First-principles data

* monoclinic (P21/c) ZrO2 with Mg on 3.12% of the cation sites and compensating vacancies on 1.56% of the O sites, clamped to the polar phase's (001) plane at +2% biaxial strain, in its own lowest orientation, one quasi-random Zr31MgO63 cell: GGA-PBEsol (remark: not checked against measurements) average low-frequency dielectric constant at constant strain 20.0, ε_zz(0) at fixed strain, z along the film normal, long and twofold axes perpendicular to z 22.3, mean high-frequency relative permittivity 5.20, smallest principal component of the clamped static dielectric tensor 17.2, intermediate principal low-frequency dielectric constant at constant strain, ionic plus electronic 20.5, ε_max^S (static, largest principal value) 22.3
* rutile TiO2, (111) film strained 50% of the way to the lattice of WO2, space group C2/c, the ideal rutile cell's axes a ≤ b, single domain at 0 K and fixed strain: GGA-PBEsol (remark: the same calculation in r2SCAN+rVV10 missed its lab check; undoped rutile TiO2 comes out much too soft) isotropic average of the static dielectric tensor 184, total (electronic + ionic) out-of-plane dielectric constant 208, static relative permittivity along the a axis 121, zero-frequency dielectric constant for E ∥ b 121, zero-frequency relative permittivity for E ∥ c 312
* O-deficient monoclinic ZrO2 (P21/c) with 1.56% of O sites vacant and uncompensated, clamped to the polar phase's (111) plane at +2% biaxial strain, in its own lowest orientation, Zr32O63 cell: r2SCAN+rVV10 (remark: not checked against measurements) average low-frequency dielectric constant at constant strain 21.4, ε_⊥ at constant strain (long axis ≈55°, twofold axis ≈55° to the film normal, normal within the obtuse monoclinic angle) 22.1, mean high-frequency relative permittivity 5.25, smallest principal component of the clamped static dielectric tensor 18.1, intermediate principal low-frequency dielectric constant at constant strain, ionic plus electronic 22.7, ε_max^S (static, largest principal value) 23.4
* Pca21-phase HfO2 in which Zr fills adjacent cation planes normal to b in turn, on 25% of the cation sites, stress-free, Hf24Zr8O64 cell: GGA-PBEsol average low-frequency dielectric constant at constant strain 23.2, clamped static relative permittivity along a (long axis) 20.6, ε_b at fixed strain (static) 25.7, polar-axis (c) static dielectric constant, strain-clamped 23.4
* tetragonal (P42/nmc) ZrO2 with Ti on 6.25% of the cation sites, clamped to the polar phase's (001) plane at -1% biaxial strain, in its own lowest orientation, one quasi-random Zr30Ti2O64 cell: GGA-PBEsol (remark: the same calculation in r2SCAN+rVV10 missed its lab check) average low-frequency dielectric constant at constant strain 50.7, clamped out-of-plane static dielectric constant with the c axis lying in the film plane 69.9, smallest principal component of the clamped static dielectric tensor 20.0, intermediate principal low-frequency dielectric constant at constant strain, ionic plus electronic 58.6, ε_max^S (static, largest principal value) 73.4
* Ce-substituted Hf0.5Zr0.5O2 with the tetragonal P42/nmc structure and an Ce cation fraction of 6.25%, clamped to the polar phase's (111) plane at -1% biaxial strain, in its own lowest orientation, one quasi-random Hf15Zr15Ce2O64 cell: r²SCAN (remark: the same calculation in r2SCAN+rVV10 missed its lab check; functionals disagree widely) average low-frequency dielectric constant at constant strain 989.2, out-of-plane static dielectric constant (constant strain, fourfold axis ~55° from the surface normal) 2042.9, smallest principal component of the clamped static dielectric tensor 19.0, intermediate principal low-frequency dielectric constant at constant strain, ionic plus electronic 58.8, ε_max^S (static, largest principal value) 2889.9
* Pca2₁ Hf0.5Zr0.5O2, (101) film at -2% biaxial strain, one quasi-random Hf16Zr16O64 cell: GGA-PBEsol (remark: not checked against measurements) average low-frequency dielectric constant at constant strain 23.0, low-frequency dielectric constant along the growth direction at constant strain 23.7, mean high-frequency relative permittivity 5.34, clamped static relative permittivity along a (long axis) 20.7, ε_b at fixed strain (static) 24.1, polar-axis (c) static dielectric constant, strain-clamped 24.3
* aluminum-doped monoclinic HfO2 (P21/c) with a dopant cation fraction of 12.5%, compensating oxygen vacancies at a site fraction of 3.12% and the dopants filling neighboring cation planes one by one along the polar phase's c direction, stress-free, Hf28Al4O62 cell: r2SCAN+rVV10 average low-frequency dielectric constant at constant strain 17.0, smallest principal component of the clamped static dielectric tensor 14.4, intermediate principal low-frequency dielectric constant at constant strain, ionic plus electronic 17.0, ε_max^S (static, largest principal value) 19.6
* polar orthorhombic (Pca2_1) ZrO2, Si on 3.12% of cation sites, uncompensated O vacancies on 1.56% of O sites, stress-free, one quasi-random Zr31SiO63 cell: r²SCAN (remark: not checked against measurements) average low-frequency dielectric constant at constant strain 26.2, mean high-frequency relative permittivity 5.24, clamped static relative permittivity along a (long axis) 21.9, ε_b at fixed strain (static) 28.8, polar-axis (c) static dielectric constant, strain-clamped 27.9
* Al-doped tetragonal (P42/nmc) HfO2 with Al on 12.5% of cation sites and compensating vacancies on 3.12% of O sites, stress-free, one quasi-random Hf28Al4O62 cell: r2SCAN+rVV10 (remark: this method missed its lab check; the tetragonal cell is distorted, and is tetragonal only on average) average low-frequency dielectric constant at constant strain 32.1, smallest principal component of the clamped static dielectric tensor 19.3, intermediate principal low-frequency dielectric constant at constant strain, ionic plus electronic 29.3, ε_max^S (static, largest principal value) 47.7
* polar orthorhombic (Pca21) Hf0.5Zr0.5O2 with C on 3.12% of the cation sites, stress-free, one quasi-random Zr16Hf15CO64 cell: r2SCAN+rVV10 average low-frequency dielectric constant at constant strain 22.1, clamped static relative permittivity along a (long axis) 19.7, ε_b at fixed strain (static) 23.0, polar-axis (c) static dielectric constant, strain-clamped 23.6
* tetragonal (P42/nmc) ZrO2:Nb,N with Nb at a cation-site fraction of 12.5% and N at an anion-site fraction of 6.25%, stress-free, one quasi-random Zr28Nb4O60N4 cell: r²SCAN (remark: the same calculation in r2SCAN+rVV10 missed its lab check; the tetragonal cell is distorted, and is tetragonal only on average) average low-frequency dielectric constant at constant strain 44.4, smallest principal component of the clamped static dielectric tensor 19.3, intermediate principal low-frequency dielectric constant at constant strain, ionic plus electronic 54.4, ε_max^S (static, largest principal value) 59.5